First-principles data

With r²SCAN+rVV10, we obtain for polar Pca2₁ ZrO₂ with cation-site fractions of 6.25% Sc and 3.12% W (stress-free, Zr₂₉Sc₂WO₆₄ SQS supercell, one configuration) an O effective coordination number of 3.3 and an average first-shell bond length of O of 2.133 Å.